DFT results

When a (11-20) slab of molybdenum hemicarbide (Mo₂C) (space group R-3m) (10.4 Å film) is calculated with r2SCAN, the surface formation energy is 3.36 J/m2.
We ran MACE-MPA-0 (machine-learned potential) on the (110) surface of MnAl4 (space group I4/m) (4.4 Å film) and found that its surface formation energy is 1.39 J/m2.